## antiferrodistortive TiSrO3, V_{Sr}–V_{O}, charge +1, spin 1/2, on the O site with 4 Sr and 2 Ti at a mean 2.49 Å, about C1 symmetry, nucleus: Sr with 11 O at 2.58 to 2.82 Å, 2.58 Å from the atom with the most spin
DD-PBE0 on HSE06 geometries results
remark: this charge is never the stable one; some of the distortion may be the host's own; the isotropic part lacks core polarization
isotropic ⁸⁷Sr hyperfine coupling constant: 5.58 MHz
dipolar hyperfine coupling constant T of ⁸⁷Sr (A∥ = a_iso + 2T): -0.44 MHz